Simulation summary

formula; space group; theory; result; experiment
Ti3Ta2C2N3; No. 156; SevenNet-l3i5 (machine-learned potential); "shear modulus (Hill average) 114.8 GPa; Young's modulus (Hill average) 300.6 GPa; elastic constant C11 428.6 GPa; elastic constant C12 191.2 GPa; elastic constant C13 115.0 GPa; elastic constant C33 681.9 GPa"; -
Ca2SiO4; No. 70; PBEsol; "shear modulus (Hill average) 46.10 GPa; Young's modulus (Hill average) 120.7 GPa; Poisson's ratio (Hill average) 0.309; longitudinal speed of sound in a polycrystal 7.277 km/s; transverse speed of sound in a polycrystal 3.826 km/s"; Ca2SiO4 (phase not stated): Young's modulus = 140 GPa
ordered Hf0.25Zr0.75Pd2; No. 71; PET-MAD-S 1.6 (machine-learned potential); "shear modulus (Hill average) 28.38 GPa; Young's modulus (Hill average) 79.98 GPa; highest zone-centre vibration of the computed cell 199.9 cm⁻¹; energy of mixing from HfPd2 and ZrPd2 in the I4/mmm structure 1.182 meV/atom; Poisson's ratio (Hill average) 0.409; longitudinal speed of sound in a polycrystal 4.174 km/s"; -
AlInBP3; No. 8; PET-MAD-S 1.6 (machine-learned potential); "shear modulus (Hill average) 56.62 GPa; Young's modulus (Hill average) 140.9 GPa; Poisson's ratio (Hill average) 0.244; Vickers hardness (empirical estimate) 8.549 GPa; longitudinal speed of sound in a polycrystal 6.773 km/s; transverse speed of sound in a polycrystal 3.941 km/s"; -